First-principles data

ωB97M-V//ωB97X-D3(BJ) run on gaseous B(CH2tBu)Cl2, name: dichloro(neopentyl)borane finished: boron 2p content of the orbital containing the added electron in the relaxed negative ion = 45 %, chlorine 3p content of the orbital containing the added electron in the relaxed negative ion = 17 %, boron 2s content of the orbital containing the added electron in the relaxed negative ion = 12 %, hydrogen 1s content of the orbital containing the added electron in the relaxed negative ion = 6 %, proportion of the added electron's orbital lying outside the occupied shells of the free atoms at the optimized anion geometry = 16 %, root-mean-square (RMS) radius of the orbital occupied by the extra electron in the geometry-optimized anion = 1.9 Å
ωB97M-V//ωB97X-D3(BJ) run on gaseous BEtCl2, name: dichloro(ethyl)borane (remark: the ion is at best metastable) finished: boron 2p content of the orbital containing the added electron in the relaxed negative ion = 54 %, chlorine 3p content of the orbital containing the added electron in the relaxed negative ion = 18 %, boron 2s content of the orbital containing the added electron in the relaxed negative ion = 12 %, proportion of the added electron's orbital lying outside the occupied shells of the free atoms at the optimized anion geometry = 10 %, root-mean-square (RMS) radius of the orbital occupied by the extra electron in the geometry-optimized anion = 1.9 Å
ωB97M-V//ωB97X-D3(BJ) run on gaseous BCl(NEtMe), name: chloro(ethylmethylamido)boron finished: boron 2p content of the orbital containing the added electron in the relaxed negative ion = 41 %, boron 2s content of the orbital containing the added electron in the relaxed negative ion = 37 %, chlorine 3p content of the orbital containing the added electron in the relaxed negative ion = 9 %, proportion of the added electron's orbital lying outside the occupied shells of the free atoms at the optimized anion geometry = 7 %, root-mean-square (RMS) radius of the orbital occupied by the extra electron in the geometry-optimized anion = 1.8 Å
ωB97M-V//ωB97X-D3(BJ) run on gaseous B(PH3), name: (phosphine)boron finished: boron 2p content of the orbital containing the added electron in the relaxed negative ion = 65 %, hydrogen 1s content of the orbital containing the added electron in the relaxed negative ion = 18 %, phosphorus 3p content of the orbital containing the added electron in the relaxed negative ion = 9 %, proportion of the added electron's orbital lying outside the occupied shells of the free atoms at the optimized anion geometry = 7 %, root-mean-square (RMS) radius of the orbital occupied by the extra electron in the geometry-optimized anion = 1.9 Å
ωB97M-V//ωB97X-D3(BJ) run on gaseous BMe2I, name: iododimethylborane (remark: the ion is at best metastable) finished: boron 2p content of the orbital containing the added electron in the relaxed negative ion = 53 %, hydrogen 1s content of the orbital containing the added electron in the relaxed negative ion = 13 %, boron 2s content of the orbital containing the added electron in the relaxed negative ion = 10 %, iodine 5p content of the orbital containing the added electron in the relaxed negative ion = 8 %, proportion of the added electron's orbital lying outside the occupied shells of the free atoms at the optimized anion geometry = 13 %, root-mean-square (RMS) radius of the orbital occupied by the extra electron in the geometry-optimized anion = 2.1 Å
ωB97M-V//ωB97X-D3(BJ) run on gaseous BCl2(NCO), name: dichloro(isocyanato)borane finished: boron 2p content of the orbital containing the added electron in the relaxed negative ion = 41 %, chlorine 3p content of the orbital containing the added electron in the relaxed negative ion = 17 %, boron 2s content of the orbital containing the added electron in the relaxed negative ion = 15 %, carbon 2p content of the orbital containing the added electron in the relaxed negative ion = 7 %, oxygen 2p content of the orbital containing the added electron in the relaxed negative ion = 4 %, proportion of the added electron's orbital lying outside the occupied shells of the free atoms at the optimized anion geometry = 13 %
ωB97M-V//ωB97X-D3(BJ) run on gaseous BHCl2, name: dichloroborane finished: boron 2p content of the orbital containing the added electron in the relaxed negative ion = 56 %, chlorine 3p content of the orbital containing the added electron in the relaxed negative ion = 19 %, boron 2s content of the orbital containing the added electron in the relaxed negative ion = 12 %, proportion of the added electron's orbital lying outside the occupied shells of the free atoms at the optimized anion geometry = 12 %, root-mean-square (RMS) radius of the orbital occupied by the extra electron in the geometry-optimized anion = 1.8 Å